Crystal; Symmetry; Case; Functional; Remark; Result
Ga10CoLa2; #139; -; MACE-MPA-0 (machine-learned potential); -; "elastic constant C44 6.16 GPa; Poisson's ratio (Hill average) 0.377"
BaAg2Ga; R-3m; -; PET-OMAD-S (machine-learned potential); -; "elastic constant C44 10.52 GPa; Poisson's ratio (Hill average) 0.335; longitudinal speed of sound in a polycrystal 3.092 km/s; transverse speed of sound in a polycrystal 1.541 km/s; elastic Debye temperature 175.0 K"
Zn2AgHf; #225; same cell size and shape as LaAgZn2; GGA-PBEsol; -; "elastic constant C44 20.71 GPa; Poisson's ratio (Hill average) 0.325; longitudinal speed of sound in a polycrystal 2.397 km/s; transverse speed of sound in a polycrystal 1.221 km/s; elastic Debye temperature 150.3 K"
GaRuV; #194; same cell size and shape as VNiGa; PET-OMat-S (machine-learned potential); -; "elastic constant C44 5.48 GPa; Poisson's ratio (Hill average) 0.433; longitudinal speed of sound in a polycrystal 5.990 km/s; transverse speed of sound in a polycrystal 2.058 km/s; elastic Debye temperature 297.9 K"
NdAuAl; P-62m; -; PET-OMat-S (machine-learned potential); -; "elastic constant C44 46.25 GPa; Poisson's ratio (Hill average) 0.336; longitudinal speed of sound in a polycrystal 3.660 km/s; transverse speed of sound in a polycrystal 1.820 km/s; elastic Debye temperature 214.9 K"
Sn2Ga3PdCa3; #189; -; PET-MAD-S 1.6 (machine-learned potential); -; "elastic constant C44 42.99 GPa; Poisson's ratio (Hill average) 0.265; longitudinal speed of sound in a polycrystal 4.219 km/s; transverse speed of sound in a polycrystal 2.385 km/s; elastic Debye temperature 278.5 K"
Pt12MnTi3; #229; same cell size and shape as MnCr3Pt12; r²SCAN; -; "elastic constant C44 148.8 GPa; largest spin moment on one atom 4.301 μB; Poisson's ratio (Hill average) 0.310; longitudinal speed of sound in a polycrystal 4.890 km/s; transverse speed of sound in a polycrystal 2.566 km/s; elastic Debye temperature 347.9 K"
InNb2; #139; -; PET-OMAD-S (machine-learned potential); -; "elastic constant C44 67.36 GPa; Poisson's ratio (Hill average) 0.346; longitudinal speed of sound in a polycrystal 4.704 km/s; transverse speed of sound in a polycrystal 2.285 km/s; elastic Debye temperature 287.2 K"
Sn4CuCoNi2; #164; -; SevenNet-l3i5 (machine-learned potential); -; "elastic constant C44 48.19 GPa; Poisson's ratio (Hill average) 0.412; longitudinal speed of sound in a polycrystal 3.957 km/s; transverse speed of sound in a polycrystal 1.533 km/s; elastic Debye temperature 198.5 K"
mercuric oxide; #154; -; rev-vdW-DF2; -; "elastic constant C44 12.94 GPa; Poisson's ratio (Hill average) 0.328"
TaY6O12; #148; -; MACE-MPA-0 (machine-learned potential); -; "elastic constant C44 62.50 GPa; Poisson's ratio (Hill average) 0.303; longitudinal speed of sound in a polycrystal 6.367 km/s; transverse speed of sound in a polycrystal 3.384 km/s; elastic Debye temperature 467.2 K"
Zr3HfS6Se2; #166; same cell size and shape as TiZr3S6Se2; MACE-MPA-0+D3(BJ) (machine-learned potential); -; "elastic constant C44 29.65 GPa; Poisson's ratio (Hill average) 0.283; longitudinal speed of sound in a polycrystal 4.348 km/s; transverse speed of sound in a polycrystal 2.393 km/s; elastic Debye temperature 281.7 K"
VTa2WC3; #160; -; PET-OMat-S (machine-learned potential); -; "elastic constant C44 15.18 GPa; Poisson's ratio (Hill average) 0.392"
Al2B3P4As; #160; -; SevenNet-l3i5 (machine-learned potential); -; "elastic constant C44 46.38 GPa; Poisson's ratio (Hill average) 0.276; Vickers hardness (empirical estimate) 8.328 GPa; longitudinal speed of sound in a polycrystal 7.532 km/s; transverse speed of sound in a polycrystal 4.190 km/s; elastic Debye temperature 562.3 K"
Bi2Al2Ca; #194; -; MACE-MPA-0 (machine-learned potential); -; "elastic constant C44 20.16 GPa; Poisson's ratio (Hill average) 0.290; longitudinal speed of sound in a polycrystal 3.412 km/s; transverse speed of sound in a polycrystal 1.854 km/s; elastic Debye temperature 196.4 K"
TiNa2N2; #164; same cell size and shape as Cu2TiN2; PET-MAD-S 1.6 (machine-learned potential); doubtful: the result may have an error that comes from the set-up or the analysis; elastic constant C44 63.79 GPa
IrNdSb; #109; -; SevenNet-l3i5 (machine-learned potential); -; "elastic constant C44 5.17 GPa; Poisson's ratio (Hill average) 0.439"
Pt5Lu; #191; -; PET-OMat-S (machine-learned potential); -; "elastic constant C44 68.01 GPa; Poisson's ratio (Hill average) 0.333; longitudinal speed of sound in a polycrystal 3.992 km/s; transverse speed of sound in a polycrystal 1.996 km/s; elastic Debye temperature 253.6 K"
InGaAs2; P-4m2; on the lattice of InGaSb2; GGA-PBEsol; -; "elastic constant C44 26.56 GPa; Poisson's ratio (Hill average) 0.030; longitudinal speed of sound in a polycrystal 3.338 km/s; transverse speed of sound in a polycrystal 2.324 km/s; elastic Debye temperature 237.9 K"
CaInAlSe4; I-4; -; SevenNet-0 (machine-learned potential); doubtful: it relaxed to a cell whose proportions differ from the given one's by over 8%; "elastic constant C44 12.84 GPa; Poisson's ratio (Hill average) 0.354; longitudinal speed of sound in a polycrystal 2.825 km/s; transverse speed of sound in a polycrystal 1.343 km/s; elastic Debye temperature 142.6 K"
TiSeO; #144; same cell size and shape as GeSeO; r²SCAN; -; elastic constant C44 -4.70 GPa
Zn3Be3Se5Te; #156; -; SevenNet-0 (machine-learned potential); -; "elastic constant C44 20.90 GPa; Poisson's ratio (Hill average) 0.325; longitudinal speed of sound in a polycrystal 4.470 km/s; transverse speed of sound in a polycrystal 2.274 km/s; elastic Debye temperature 273.1 K"
Al4CuCo2Ni; #166; -; MACE-MPA-0 (machine-learned potential); -; "elastic constant C44 60.70 GPa; Poisson's ratio (Hill average) 0.321; longitudinal speed of sound in a polycrystal 6.633 km/s; transverse speed of sound in a polycrystal 3.408 km/s; elastic Debye temperature 496.7 K"
NbPbNO2; #123; -; CHGNet 0.3.0 (machine-learned potential); -; "elastic constant C44 48.20 GPa; Poisson's ratio (Hill average) 0.346; longitudinal speed of sound in a polycrystal 5.505 km/s; transverse speed of sound in a polycrystal 2.669 km/s; elastic Debye temperature 371.8 K"
Ru2Sc4Li; #166; -; PET-OMat-S (machine-learned potential); -; "elastic constant C44 36.36 GPa; Poisson's ratio (Hill average) 0.381; longitudinal speed of sound in a polycrystal 4.873 km/s; transverse speed of sound in a polycrystal 2.140 km/s; elastic Debye temperature 269.3 K"
InAg4; #166; -; MACE-MPA-0 (machine-learned potential); -; "elastic constant C44 15.02 GPa; Poisson's ratio (Hill average) 0.393; longitudinal speed of sound in a polycrystal 3.064 km/s; transverse speed of sound in a polycrystal 1.288 km/s; elastic Debye temperature 161.4 K"
SnKRbCl6; #82; -; PET-OMAD-S+D3(BJ) (machine-learned potential); -; "elastic constant C44 9.21 GPa; Poisson's ratio (Hill average) 0.321; longitudinal speed of sound in a polycrystal 3.017 km/s; transverse speed of sound in a polycrystal 1.549 km/s; elastic Debye temperature 174.5 K"
Ni4Nb; #87; -; SevenNet-0 (machine-learned potential); -; "elastic constant C44 84.32 GPa; Poisson's ratio (Hill average) 0.377; longitudinal speed of sound in a polycrystal 5.650 km/s; transverse speed of sound in a polycrystal 2.509 km/s; elastic Debye temperature 368.0 K"
Al5Ir2Co2Rh; #123; same cell size and shape as RhCo2Ni2Al5; MACE-MPA-0 (machine-learned potential); -; "elastic constant C44 156.6 GPa; Poisson's ratio (Hill average) 0.291; longitudinal speed of sound in a polycrystal 6.966 km/s; transverse speed of sound in a polycrystal 3.783 km/s; elastic Debye temperature 546.4 K"
Zn6CdS7; #160; -; Stillinger-Weber (force field); -; "elastic constant C44 23.67 GPa; Poisson's ratio (Hill average) 0.346; longitudinal speed of sound in a polycrystal 5.154 km/s; transverse speed of sound in a polycrystal 2.498 km/s; elastic Debye temperature 305.7 K"
In3P2As; #115; ordered, space group P-4m2, 44% unlike pairs; GFN1-xTB (tight binding); -; "elastic constant C44 24.25 GPa; Poisson's ratio (Hill average) 0.359; Vickers hardness (empirical estimate) 2.941 GPa; longitudinal speed of sound in a polycrystal 4.238 km/s; transverse speed of sound in a polycrystal 1.988 km/s; elastic Debye temperature 222.0 K"
Cd2Zn4Mo; #139; -; MACE-MPA-0 (machine-learned potential); -; "elastic constant C44 68.55 GPa; Poisson's ratio (Hill average) 0.295; longitudinal speed of sound in a polycrystal 4.885 km/s; transverse speed of sound in a polycrystal 2.635 km/s; elastic Debye temperature 333.5 K"